We ran r2SCAN on Ni5ZnAl4 (space group P4/mmm, tetragonal) and found that its DOS(E_F) is 0.42 per eV per atom.

We ran r2SCAN on RhIrP6 (space group C2/m, monoclinic) and found that its DOS(E_F) is 0.013 per eV per atom.

We ran r2SCAN on FeRuP (space group P4/nmm, tetragonal) and found that its DOS(E_F) is 0.30 per eV per atom.

When Zr2PtP (space group P21/m, monoclinic) is calculated with r2SCAN, the DOS(E_F) is 0.43 per eV per atom.

When TiPdSb (space group P-62m) is calculated with r2SCAN, the DOS(E_F) is 0.12 per eV per atom.

We ran r2SCAN on Li2MgPd2ZnGa2 (space group P-4m2) and found that its DOS(E_F) is 0.28 per eV per atom.

When CaMn6GaGe5 (space group P-6m2, hexagonal) is calculated with r2SCAN, the DOS(E_F) is 0.42 per eV per atom.

We ran r2SCAN on CaMn2B6 (space group Immm) and found that its DOS(E_F) is 0.22 per eV per atom.

When SrCa2SiO (space group P4/mmm, tetragonal) is calculated with r2SCAN, the DOS(E_F) is 0.006 per eV per atom.

When La2TaRh3As4 (space group P-4m2, tetragonal) is calculated with r2SCAN, the DOS(E_F) is 0.39 per eV per atom.

We ran r2SCAN+rVV10 on Ag5Br4Cl2 (space group C2/m, monoclinic) and found that its DOS(E_F) is 0.62 per eV per atom.

When Mg8Pt2In (space group C2/m, monoclinic) is calculated with r2SCAN, the DOS(E_F) is 0.31 per eV per atom.